Computed values

a-Ru₇₂Ta₁₈C₁₀, melt-quenched, atoms at rest / r2SCAN + Kubo-Greenwood on PBEsol geometries (remark: this method missed its lab check on glasses; a learned potential made the glass) / electrical resistivity in the T → 0 limit 130 uOhm cm
fully passivated Ge(100)-2×1 with one SH on each dimer atom along one side of the row and one H on each along the other, gain peak (mostly the antisymmetric C-H stretch of CH3 bonded to N; the lower in wavenumber of 2 such) in the infrared difference spectrum (after less before, reacting groups only, field normal to the surface, 20 cm-1 line width) of the step S-H* + Hf(NMe2)4 → S-Hf(NMe2)3* + HNMe2, 1.3 nm² cell / r2SCAN+rVV10 (remark: not checked against measurements; the product may have lower forms) / IR intensity gained per cell (single-line equivalent at equal height) 100 km/mol